Simulation summary

According to PET-OMat-S (machine-learned potential), Ti3VCrN5 (R3m) (-1% biaxial strain in the (0001) plane) has an energy relative to the unstrained cell of 2.448 meV/atom and a mean in-plane stress, positive in tension of -4.150 GPa.
At the DFT-LDA level, tetragonal As1 Te1 U1 (P4/nmm) ((001) plane strained biaxially by +4.5%, remaining dimensions unchanged) shows a density of states within about 0.2 eV of the Fermi level of 3.245 states/eV per atom, a spin polarisation near the Fermi level of 89.92 % and a largest spin moment on one atom of 2.082 μB. Experimentally, unstrained As1 Te1 U1 (UGeTe type, I4/mmm) has an ordered moment of 1.6 μB (for U).
According to TM, 2H-WTe2 (at 1 GPa) has a median energy of the optical transitions of 3.405 eV.
At the CHGNet 0.3.0 (machine-learned potential) level, tetragonal Fe5 Sc4 Zr1 (P4/mmm) (at 4 GPa) shows a volume of 14.7 Å³/atom.
According to PET-OMat-S (machine-learned potential), tetragonal Co1 Sc3 Zn2 (P4/mmm) has a shear modulus (Hill average) of 37.23 GPa, a Young's modulus (Hill average) of 97.08 GPa, an elastic constant C11 of 120.8 GPa, an elastic constant C12 of 57.67 GPa, an elastic constant C13 of 69.91 GPa and an elastic constant C33 of 105.0 GPa.
At the rVV10 level, trigonal Bi2 Ge1 S7 Sb2 (P-3m1) shows a volume of 25.2 Å³/atom.
At the DFT (r2SCAN) level, tetragonal Cd1 Ga1 Ge1 In1 N4 (I-4) (uniaxial [100] strain of -1%) shows a mean electron effective mass of 0.11 m_e.
According to DFT (r2SCAN), MgCd2Sc6Al3 (C2/m) has a density of 4.011 g/cm³, a mean distance to the nearest neighbour of 2.967 Å, a lattice constant a of 9.765 Å, a lattice constant b of 6.943 Å, a lattice constant c of 7.736 Å and a β of the conventional cell of 108.8 °.
According to DFT (r2SCAN), Na2TlPO4 (I-42m) (remark: doubtful) has a hole mass (harmonic mean over directions) of 0.877 m_e.
At the HSE06+D3(BJ) level, ε-InSe (P-6m2) (remark: doubtful: it includes the strain energy of another functional's geometry) shows an energy relative to the P63/mmc structure of -1.59 meV/atom.
According to WC, tetragonal Br2 Ca3 Fe2 O5 (I4/mmm) has a density of states within about 0.4 eV of the Fermi level of 0.323 states/eV per atom, a spin polarisation near the Fermi level of -26.12 % and a largest spin moment on one atom of 3.373 μB.
According to DFT (PBEsol), tetragonal Cu1 Mo1 Pd2 (I4/mmm) has a formation energy of 0.02 eV/atom.
At the DFT (PBEsol) level, monoclinic Ba4 Se3 (C2/m) (at the lattice parameters of Sr4Se3) shows an elastic Debye temperature of 122.6 K.
According to HISS, rhombohedral Pt3 W1 (R-3m) (remark: doubtful) has a mean Fermi velocity of 7.505 10⁵ m/s.
At the MACE-MPA-0 (machine-learned potential) level, Sc3NbMn4 (Pmmm) shows a shear modulus (Hill average) of 45.28 GPa, a Young's modulus (Hill average) of 107.8 GPa, a Poisson's ratio (Hill average) of 0.190, a longitudinal speed of sound in a polycrystal of 4.557 km/s, a transverse speed of sound in a polycrystal of 2.820 km/s and an elastic Debye temperature of 365.1 K.
According to DFT (r2SCAN), trigonal Cu4 Ir3 Ta3 (P3m1) has a density of 15.62 g/cm³, a mean distance to the nearest neighbour of 2.705 Å, a lattice constant a of 2.754 Å, a lattice constant c of 22.23 Å and a mean distance from the Ir site to its 12 nearest neighbours of 2.729 Å.
According to optB86b-vdW, tetragonal Cu7 Pb1 (I4/mmm) has a density of states within about 0.2 eV of the Fermi level of 0.307 states/eV per atom.
According to hybrid DFT (HSE06), trigonal ordered Mg0.5Cd0.5S0.875Se0.125 (P3m1) has a calculated band gap of 2.83 eV.
At the DFT (PBEsol) level, trigonal C1 Cr1 Hf1 N1 (P3m1) (remark: not the ground state) shows a calculated band gap of 0.00 eV.
According to LDA+U, tetragonal As3 Ce2 Ir4 Mn1 (P-4m2) (remark: not the ground state) has a net magnetic moment of 0.24 μB/atom.
According to DFT (r2SCAN), TaCo2Al (Fm-3m) (-0.5% biaxial strain in the (001) plane) has a net magnetic moment of 0.50 μB/atom. When unstrained TaCo2Al (L2_1, Fm-3m) is measured, the saturation moment per atom is 0.375 μB.
According to HSE06+D3(BJ), monoclinic C1 Cl3 F3 Si1 (C2/m) has a calculated smallest direct gap of 7.746 eV and a hole mass (harmonic mean over directions) of 2.521 m_e.
At the DFT (r2SCAN) level, monoclinic Fe1 Sb1 Te1 (P2_1/c) (+2.25% [100] uniaxial strain, lateral dimensions fixed) (remark: doubtful) shows a mean electron effective mass of 2.77 m_e.
According to DFT (r2SCAN), orthorhombic Ca3 N1 P2 Y1 (Immm) (uniaxial [001] strain of -0.75%) has a lattice constant a of 4.569 Å, a lattice constant b of 4.603 Å, a lattice constant c of 14.76 Å, a density of 3.051 g/cm³, a mean distance to the nearest neighbour of 2.524 Å and a shortest distance from N to its first shell of neighbours of 2.285 Å.